Simulation summary

Crystal  Case  Functional  Mean distance to the nearest neighbour [Å]  Height between the outermost atoms [Å]  Lattice constant a [Å]  Mean distance from the Hf site to its 6 nearest neighbours [Å]
Hf2Te2P  isolated sheet  r2SCAN meta-GGA  2.723  6.524  3.819  2.748